Simulation summary

Compound & Symmetry & Theory & Remark & Energy of mixing from HfO2 and ZrO2 in the Pnma structure [meV/atom] \\
\hline
HfZrO4 & Pmn21 & WC & doubtful: it includes the strain energy of another functional's geometry & -0.327 \\